First-principles data

rutile TiO2 (space group P42/mnm), Pt on Ti's site, charge +2, spin 1, about C1 symmetry, nucleus: O with 3 Ti at 1.91 to 2.00 Å, 2.77 Å from the atom with the most spin, mean of 2 alike by PBEsol on HSE06 geometries (remark: the sign means little, as η is near 1) => ¹⁷O quadrupole coupling constant 0.86 MHz
HfZrO$_4$ (hafnium zirconate) (space group Pc), F$_{\mathrm{O}}$–Ga$_{\mathrm{Hf}}$ center, polar orthorhombic phase, Hf and Zr in alternate (001) planes, charge +1, spin 1/2, on the O site with 2 Hf and 1 Zr at a mean 2.11 Å, about C1 symmetry, nucleus: O with 2 Hf at 2.01 to 2.21 Å and 1 Zr at 2.16 Å, 2.68 Å from the atom with the most spin by r2SCAN on HSE06 geometries (remark: a lower, rearranged state exists) => ¹⁷O quadrupole coupling constant 1.67 MHz, N↑ − N↓ in the atom's Voronoi cell 0.065 electrons
HfSiO4 (space group I41/amd), Sb on Hf's site, charge 0, spin 1/2, about D2d symmetry, nucleus: O with 1 Si at 1.62 Å and 2 Hf at 2.11 to 2.27 Å, 4.54 Å from the atom with the most spin, mean of 4 alike by HSE06 hybrid DFT (remark: this charge is never the stable one; the sign means little, as η is near 1) => ¹⁷O quadrupole coupling constant -2.89 MHz, η$_{EFG}$ 0.93
monoclinic hafnium dioxide, C$_{\mathrm{O}}$–Sc$_{\mathrm{Hf}}$ center, charge 0, spin 1/2, on the O site with 3 Hf at a mean 2.08 Å, about C1 symmetry, nucleus: O with 4 Hf at 2.11 to 2.27 Å, 2.55 Å from the atom with the most spin by r2SCAN on HSE06 geometries (remark: the sign means little, as η is near 1) => ¹⁷O quadrupole coupling constant -1.09 MHz
alpha-quartz SiO2 (space group P3221), Ge on Si's site next to interstitial Cu, charge 0, spin 1/2, about C1 symmetry, nucleus: O with 1 Si at 1.61 Å, 1 Cu at 1.93 Å and 1 Ge at 2.09 Å, 1.93 Å from the atom with the most spin by r2SCAN on HSE06 geometries (remark: this charge is never the stable one) => ¹⁷O quadrupole coupling constant -2.89 MHz, N↑ − N↓ in the atom's Voronoi cell 0.189 electrons
alpha-aluminium oxide, Mg$_{\mathrm{Al}}$–Y$_{\mathrm{Al}}$ center, charge +2, spin 3/2, about C1 symmetry, nucleus: O with 4 Al at 1.88 to 2.06 Å, 2.43 Å from the atom with the most spin by r2SCAN on HSE06 geometries => ¹⁷O quadrupole coupling constant -1.79 MHz, N↑ − N↓ in the atom's Voronoi cell 0.204 electrons
cubic indium sesquioxide, Mo$_{\mathrm{In}}$, charge +1, spin 1, on the In site with 6 O at a mean 2.19 Å, about C2 symmetry, nucleus: O with 1 Mo at 2.01 Å and 3 In at 2.24 to 2.30 Å, 2.01 Å from the atom with the most spin, mean of 2 alike by PBEsol on HSE06 geometries (remark: the sign means little, as η is near 1) => ¹⁷O quadrupole coupling constant 2.56 MHz
tetragonal strontium titanium oxide (space group I4/mcm), Os$_{\mathrm{Ti}}$, charge 0, spin 1, about C1 symmetry, nucleus: O with 1 Ti at 1.93 Å, 1 Os at 1.99 Å and 3 Sr at 2.67 to 2.81 Å, 1.99 Å from the atom with the most spin by r2SCAN on HSE06 geometries (remark: some of the distortion may be the host's own) => ¹⁷O quadrupole coupling constant -3.77 MHz, N↑ − N↓ in the atom's Voronoi cell 0.060 electrons
β-Ga2O3, Tc on Ga's site, charge +3, spin 1/2, on the Ga site with 4 O at a mean 1.84 Å, about Cs symmetry, nucleus: O with 1 Tc at 1.75 Å and 1 Ga at 2.18 Å, 1.75 Å from the atom with the most spin by r2SCAN on HSE06 geometries => ¹⁷O quadrupole coupling constant 3.18 MHz, N↑ − N↓ in the atom's Voronoi cell 0.050 electrons
hexagonal La2O3 (space group P-3m1), Hf on La's site next to a vacancy of O, charge 0, spin 1/2, on the O site with 4 La at a mean 2.39 Å, about Cs symmetry, nucleus: O with 1 Hf at 2.04 Å and 3 La at 2.38 to 2.47 Å, 2.45 Å from the atom with the most spin, mean of 2 alike by r2SCAN on HSE06 geometries (remark: this charge is never the stable one; the sign means little, as η is near 1) => ¹⁷O quadrupole coupling constant 0.69 MHz
periclase (magnesium monoxide), Sc$_{\mathrm{Mg}}$–H$_{\mathrm{i}}$ center, charge +1, spin 1/2, about C3v symmetry, nucleus: O with 1 H at 1.98 Å, 5 Mg at 2.08 to 2.23 Å and 1 Sc at 2.13 Å, 1.98 Å from the atom with the most spin, mean of 3 alike by r2SCAN on HSE06 geometries (remark: this charge is never the stable one) => ¹⁷O quadrupole coupling constant 0.45 MHz, N↑ − N↓ in the atom's Voronoi cell 0.098 electrons
monoclinic ZrO2 (space group P21/c), Ti on Zr's site, charge -1, spin 1/2, about C1 symmetry, nucleus: O with 3 Zr at 2.13 to 2.23 Å and 1 Ti at 2.18 Å, 2.18 Å from the atom with the most spin by HSE06 hybrid DFT (remark: the sign means little, as η is near 1) => ¹⁷O quadrupole coupling constant -0.63 MHz, η$_{EFG}$ 0.98
zircon (ZrSiO$_4$), V$_{\mathrm{O}}$–V$_{\mathrm{O}}$ center, charge +1, spin 1/2, about C2v symmetry, nucleus: O with 1 Si at 1.65 Å and 2 Zr at 2.12 to 2.25 Å, 3.85 Å from the atom with the most spin, mean of 2 alike by HSE06 hybrid DFT (remark: the sign means little, as η is near 1) => ¹⁷O quadrupole coupling constant 3.29 MHz, η$_{EFG}$ 0.97
α-quartz GeO2 (space group P3121), F on O's site next to F on O's site, charge -1, spin 1/2, about C1 symmetry, nucleus: O with 2 Ge at 1.72 to 1.82 Å, 1.82 Å from the atom with the most spin, the lower in isotropic coupling's size of 2 such by r2SCAN on HSE06 geometries (remark: this charge is never the stable one) => ¹⁷O quadrupole coupling constant -6.98 MHz, N↑ − N↓ in the atom's Voronoi cell 0.058 electrons
diamond cubic Si (space group Fd-3m), Se on Si's site next to interstitial O, charge +1, spin 1/2, about Cs symmetry, nucleus: O with 2 Si at 1.60 to 1.64 Å, part of the defect, 3.86 Å from the atom with the most spin by r2SCAN on HSE06 geometries (remark: probably depends on the cell's size) => ¹⁷O quadrupole coupling constant -4.98 MHz, N↑ − N↓ in the atom's Voronoi cell 0.007 electrons
rutile tin(IV) oxide (space group P4$_2$/mnm), Hg$_{\mathrm{Sn}}$, charge -1, spin 1/2, about C2h symmetry, nucleus: O with 2 Sn at 2.03 Å and 1 Hg at 2.18 Å, 2.18 Å from the atom with the most spin, mean of 2 alike by r2SCAN on HSE06 geometries => ¹⁷O quadrupole coupling constant 7.63 MHz, N↑ − N↓ in the atom's Voronoi cell 0.167 electrons